Simulation summary

ordered CrICl$_{0.5}$Br$_{1.5}$, isolated sheet, +0.5% equibiaxial in-plane strain / r2SCAN / mean nearest-neighbour (NN) spacing 2.517 angstrom / out-of-plane distance between the outermost atoms 3.109 angstrom / minimum first-shell distance around Cl 2.378 angstrom / largest Cl–ligand distance in the first coordination shell 2.378 angstrom